Calculated properties

When Ge2 O8 Ti1 Zr1 (space group I-4, No. 82) is calculated with DFT-PBEsol (remark: doubtful: two programs disagree under PBEsol), the double refraction (ne − no) is -0.099. We ran DFT-PBEsol on Al2 In1 N4 Sc1 (space group P-4m2, No. 115) (remark: doubtful: two programs disagree under PBEsol) and found that its double refraction (ne − no) is 0.035.